First-principles data

formula	space group	case	theory	result
triclinic PbSn2Ge2STe4	#1	-	LDA	formation energy -0.24 eV/atom
tetragonal Nb2Ti	#139	neutral V_Ti, 27 atoms per supercell	PBEsol	density of states within about 0.4 eV of the Fermi level 1.462 states/eV per atom